[GGA-PBEsol] orthorhombic Co2Pd3PtNi2 in Amm2: total magnetic moment per atom = 0.82 Bohr magnetons per atom